| Compound | Case | Method | Remark | O 1s binding energy shift in the initial-state approximation, relative to the O mean in the pristine film [eV] | Defect-induced initial-state shift in the O 1s binding energy of the same atom [eV] |
|---|---|---|---|---|---|
| underdense amorphous InGaZnO4 of density 4.75 g/cm³ | O atom (bonded to 2 In, 1 Ga and 1 Zn; 2.41 Å from the defect) at an O vacancy (charge 0; the missing O was bonded to 2 In, 1 Ga and 1 Zn; nearest metals Ga at 2.0 Å, Zn at 2.5 Å, In at 2.6 Å, In at 2.9 Å and Zn at 3.3 Å) | r²SCAN | not checked against measurements; a learned potential made the glass; with the core hole its sign may differ | 0.55 | 0.06 |